Computed values

Ti2TaAl3 [Cmmm]; HISS; density of states within about 0.2 eV of the Fermi level: 0.446 states/eV per atom
Ta4CuGa [I422]; DFT-HSE06; density of states within about 0.2 eV of the Fermi level: 0.417 states/eV per atom
hexagonal ScZn2 [P-62m, hexagonal]; DFT-PBEsol; density of states within about 0.2 eV of the Fermi level: 0.486 states/eV per atom
TaWMo2C4 [P2/m]; DFT-r2SCAN; density of states within about 0.2 eV of the Fermi level: 0.502 states/eV per atom
tetragonal PdZn3 [I4/mmm, tetragonal]; N12; density of states within about 0.2 eV of the Fermi level: 0.207 states/eV per atom; mean Fermi velocity: 10.48 10⁵ m/s
Pd3Al [I4/mmm]; DFT-r2SCAN; density of states within about 0.2 eV of the Fermi level: 0.413 states/eV per atom; mean Fermi velocity: 5.998 10⁵ m/s; Drude plasma energy (mean over directions): 5.764 eV; Drude plasma energy (in the basal plane): 5.299 eV; Drude plasma energy (along c): 6.597 eV; resistivity times mean free path, ρλ (mean over directions): 10.70 10⁻¹⁶ Ω m²
trigonal Ca2LaS3 [P-3m1, trigonal]; MS-PBEl; density of states within about 0.2 eV of the Fermi level: 0.281 states/eV per atom
MoIrGe [F-43m], on the lattice of TiIrGe; vdW-DF3-opt2; density of states within about 0.2 eV of the Fermi level: 0.809 states/eV per atom; mean Fermi velocity: 3.438 10⁵ m/s
tetragonal Ta2Mo3 [I4/mmm, tetragonal]; DFT (LDA); density of states within about 0.2 eV of the Fermi level: 0.545 states/eV per atom
AgAl7 [Fmmm]; DFT-HSE06; density of states within about 0.2 eV of the Fermi level: 0.307 states/eV per atom
VTa2B2 [P4/mbm]; r²SCAN-L; density of states within about 0.2 eV of the Fermi level: 0.315 states/eV per atom
SnTe2 [P63/mmc]; r²SCAN+rVV10+SOC; density of states within about 0.2 eV of the Fermi level: 0.500 states/eV per atom
trigonal ZrHfNbN3 [P3m1, trigonal], (0001) biaxial strain, ε = -0.75%; DFT-r2SCAN; density of states within about 0.2 eV of the Fermi level: 0.333 states/eV per atom; energy relative to the unstrained cell: 1.877 meV/atom; mean in-plane stress, positive in tension: -3.535 GPa
orthorhombic W2Ti [Cmmm, orthorhombic], fixed W2Mo cell; DFT-r2SCAN; density of states within about 0.2 eV of the Fermi level: 1.059 states/eV per atom; Drude plasma energy (mean over directions): 6.505 eV; resistivity times mean free path, ρλ (mean over directions): 6.317 10⁻¹⁶ Ω m²
tetragonal VO [P4/nmm, tetragonal], shear strain of +0.75% between the [100] and [001] directions; HSEsol (remark: doubtful: the cell may not be fully relaxed); density of states within about 0.2 eV of the Fermi level: 0.466 states/eV per atom; mean Fermi velocity: 5.073 10⁵ m/s; energy relative to the unstrained cell: -0.256 meV/atom; shear stress: -0.897 GPa
hexagonal Mg3PdAl3Ge2 [P-62m, hexagonal]; optB88-vdW; density of states within about 0.2 eV of the Fermi level: 0.195 states/eV per atom
trigonal Pd2Fe7 [P-31m, trigonal]; HSEsol; density of states within about 0.2 eV of the Fermi level: 0.317 states/eV per atom; spin polarisation near the Fermi level: -30.27 %; largest spin moment on one atom: 3.246 μB
tetragonal NbGe2 [I4/mmm, tetragonal]; DFT (LDA); density of states within about 0.2 eV of the Fermi level: 0.305 states/eV per atom; mean Fermi velocity: 6.961 10⁵ m/s
orthorhombic PbHgSn2Se4 [Pmmm, orthorhombic]; DFT (LDA); density of states within about 0.2 eV of the Fermi level: 0.173 states/eV per atom
tetragonal Mg4GaSn [P4/mmm, tetragonal]; DFT-PBEsol; density of states within about 0.2 eV of the Fermi level: 0.350 states/eV per atom; shear modulus (Hill average): 27.15 GPa; Young's modulus (Hill average): 67.50 GPa; elastic constant C11: 80.00 GPa; elastic constant C12: 20.96 GPa; elastic constant C13: 29.01 GPa
hexagonal Hf2CP [P63/mmc, hexagonal]; HISS+SOC; density of states within about 0.2 eV of the Fermi level: 0.293 states/eV per atom
ZrNiCuAl [F-43m], -0.75% biaxial strain in the (001) plane; MS-PBEl; density of states within about 0.2 eV of the Fermi level: 0.440 states/eV per atom; mean Fermi velocity: 3.877 10⁵ m/s; energy relative to the unstrained cell: 0.918 meV/atom; mean in-plane stress, positive in tension: -1.279 GPa
tetragonal VNbCN [P4/nmm, tetragonal]; DFT-HSE06; density of states within about 0.2 eV of the Fermi level: 0.432 states/eV per atom
tetragonal LaRu2SiAs [I4mm, tetragonal], at p = 2 GPa; DFT-HSE06; density of states within about 0.2 eV of the Fermi level: 0.325 states/eV per atom